First-principles data

O vacancy close to the GaN(1-100)/SiO2 interface, in a-SiO2, 1.5 Å from interface 1, site bonded to 2 Si, EF at the GaN VBM, referenced to molecular O2 by r2SCAN meta-GGA (remark: one site in one model; not checked against measurements) => formation energy of the defect with charge q = 0 5.28 eV
gas-phase ligand exchange Cu(acac)2 + SiH(CH3)3 → CuH(acac) + Si(CH3)3(OC(CH3)(CHC(CH3)(O))), acac: acetylacetonate by PBE0-D3(BJ)//ωB97X-D3(BJ) (remark: not checked against measurements; the saddle lies below the separated products) => activation enthalpy at 298 K relative to the separated reactants on the doublet surface 90.3 kJ mol⁻¹
amorphous In-Ga-Zn oxide (In:Ga:Zn = 1:3:6), Ga atom (bonded to 4 O; 3.51 Å from the defect) at an O vacancy holding one H (charge +1; as H on metal; the missing O was bonded to 1 In, 1 Ga and 2 Zn; nearest metals Zn at 1.9 Å, Zn at 2.0 Å, Ga at 2.4 Å, In at 2.4 Å and Zn at 2.9 Å) by r2SCAN meta-GGA (remark: not checked against measurements; a learned potential made the glass; without the cell's charged background, about 0.2 eV higher per unit of positive charge; with the core hole its sign may differ) => initial-state Ga 1s core-level shift (CLS) from the mean Ga binding energy in the defect-free film 0.21 eV, change in the atom's initial-state Ga 1s binding energy on introducing the defect -0.07 eV
Si(110):H (1 H per top Si), etch step H2O2(g) → H2O (near the surface, with no covalent bond to it) + O (on the site's own Si and its neighbour Si), with the surface's Si-Si (the named bond) parted (the first reaction of H2O2 near the Si-Si chain bond of (*Si)(*SiH)2Si(OH)), supercell cross-section 1.25 nm² by r2SCAN+rVV10 => change in outward dipole moment per cell from the initial surface to the adsorbed products -0.39 e Å
Ge(GeH3)2(OH)-GeH3 + F⁻ + NH4⁺ in water, Ge-Ge bond cleavage (cluster model of germanium), 3 additional explicit water molecules, 1 M preassociated etchant, direct pathway without adduct formation by ωB97M-V/C-PCM//B3LYP-D4 (remark: this method missed its lab check; the change with temperature is unreliable; ωB97M-V's barriers for Ge and SiGe are far above those from measured etch rates) => log10 of the per-bond transition state theory rate in s⁻¹ at 80 °C with 1 M preformed etchant complex -7.9
amorphous In-Ga-Zn-O (In:Ga:Zn = 3:1:1), In atom (bonded to 6 O; 3.88 Å from the defect) at an O vacancy (charge +2; the missing O was bonded to 4 In; nearest metals In at 2.2 Å, In at 2.6 Å, In at 2.7 Å, In at 3.1 Å and In at 3.6 Å) by HSE06 on r2SCAN geometries (remark: such values missed their lab check, which had only other elements; a learned potential made the glass) => ¹¹⁵In quadrupole coupling C_Q (eQV_zz/h) 176 MHz
the reaction SiH4* + I* → SiH3* + HI* on Si-terminated TaSi2(10-12) precovered with 6.5 I per nm², 1.53 nm² cell by optB88-vdW//rev-vdW-DF2 (remark: not checked against measurements; the surface itself rearranges; an adsorbed state may be short-lived; the layer rearranges into a higher form than its reference, and a lower one may exist; the search may have missed a lower arrangement of the layer) => reaction energy for separately adsorbed reactants and products 0.79 eV
[Ce(C3H6NO2)(H2O)7]2+ (solvent: water), capped square antiprismatic, doublet, ligand bound by 1 amine N and 1 carboxyl O; ligand, in any protonation state: L-alaninate by ωB97M-V/SMD//B3LYP-D4 with no outer waters => Ce-O(carboxyl) bond order (Wiberg) 0.44, Ce-N(amine) bond order (Wiberg) 0.34, lowest Ce–OH2 Wiberg bond index 0.26, maximum cerium–water bond order (Wiberg) 0.29
interstitial H near the interface of Al2O3 on Si(001), 7.9 Å into the Si from interface 2, the lower (001) face of Si against Al2O3, bonded to 2 Si at charge +1, bonded to 1 Si at charge -1 by HSE06 hybrid DFT (remark: one site in one model; this method missed its lab check) => Fermi-contact term A_iso for Si-29, atom of highest spin density, q = 0 -128.3 MHz
bare tetragonal SrTiO3(001), SrO-ended, ordered monolayer of the carboxylic acid C13H26O2 (R-COOH → RCOO* + H*, R = dodecyl, H* on a surface anion), surface density 4.95 molecules per nm², 3 in each cell by optB88-vdW on rev-vdW-DF2 geometries (remark: not checked against measurements; includes a rearrangement of the surface) => ΔE_rxn per molecule (vs uncoated surface + gas, negative if favourable) -3.48 eV
Ti [P63/mmc], diffusion of interstitial Cr by optB86b-vdW on r2SCAN geometries (remark: not checked against measurements; a lower path may be missing; activation energies built on it missed their lab check) => Em along [001] 0.15 eV
monoclinic HfO2, Sc at the Hf position neighboring W at the Hf position, charge 0, spin 1/2, about C1 symmetry, nucleus: O with 1 W at 1.90 Å, 1 Hf at 2.10 Å and 1 Sc at 2.26 Å, 1.9 Å from the atom with the most spin by PBEsol on HSE06 geometries => ¹⁷O Fermi contact term 1.69 MHz, ¹⁷O dipolar hyperfine coupling T (A∥ = a_iso + 2T) -5.90 MHz, quadrupolar coupling constant χ of oxygen-17 -2.25 MHz, N↑ − N↓ in the atom's Voronoi cell 0.040 electrons
a 3-atom Ru cluster on α-cristobalite SiO2(101) with 4.9 Cl per nm² by r2SCAN+rVV10 (remark: this method missed its lab check; reactions weren't searched for, so a lower one may exist) => energy of the configuration with broken surface bonds relative to the lowest-energy intact one -1.80 eV
the aqueous oxidation of the Si-H bond of Si(SiH3)3-H (a cluster model of silicon) by H2O2, 2 further explicit waters, etchant at 1 mol/L, multistep oxidation by DLPNO-CCSD(T)/CBS//B3LYP-D4 plus ωB97M-V/SMD solvation (remark: this method missed its lab check) => ΔG‡(25 °C, largest rise from reactants or any earlier minimum) 144.5 kJ mol⁻¹, common logarithm of the transition-state theory (TST) rate per bond per second in 1 molar etchant at 25 °C -12.5
initially bare Pd(111), after adsorbing 15.3 F per nm², 0.79 nm² cell by r2SCAN+rVV10 (remark: a rebuilt layer, which a real surface needn't reach; its electronic state is in doubt; r2SCAN+rVV10's magnetism here may be an artefact) => mean Bader charge per added fluorine atom bonded to 2 Pd -0.58 e, d(F-Pd), mean for added F bonded to 2 Pd 2.015 Å
hydroxylated monoclinic ZrO2 (-111) facet with 4.5 μ-OH groups per nm², C atom (bonded to 2 H and 2 C) of intact adsorbed Si(nPr)Cl3, areal coverage of 0.75 per square nanometer by r2SCAN ΔSCF on r2SCAN+rVV10 geometries (remark: not checked against measurements; partly dissociated, with a bond stretched by over 18%; at best metastable, as a reacted form is lower; a bond of the surface opens) => core-level C 1s binding-energy shift (relative to C bonded to 2 H and 2 C in gaseous Si(nPr)Cl3) -1.81 eV, initial-state part of the C 1s shift (relative to C bonded to 2 H and 2 C in gaseous Si(nPr)Cl3) -0.85 eV, final-state (screening) part of the C 1s shift (relative to C bonded to 2 H and 2 C in gaseous Si(nPr)Cl3) -0.96 eV